DFT results

formula & symmetry & case & theory & remark & result \\
\hline
germanium selenide (001) (Pnma) on bismuth vanadate (010) (C2/c) & - & - & r2SCAN+rVV10 with HSE06 band edges & this method missed its lab check & ΔE$_{c}$ (GeSe relative to BiVO$_{4}$) 0.77 eV \\
Cu$_{4}$SnP$_{10}$ & No. 160 & H$_{i}$ defect & HSE06 & further charges may be stable & (+/−) CTL above the VBM 0.96 eV; (+/−) CTL below the CBM 0.08 eV \\
CsRb$_{2}$CrF$_{6}$ & No. 2 & - & r2SCAN + SOC & - & magnetocrystalline anisotropy K 0.0022 MJ/m³; magnetocrystalline anisotropy (MCA) 0.0026 meV per magnetic atom \\
VFeIr6 & P4/mmm & - & r2SCAN + SOC & - & magnetocrystalline anisotropy K 1.58 MJ/m³; magnetocrystalline anisotropy (MCA) 1.1 meV per magnetic atom \\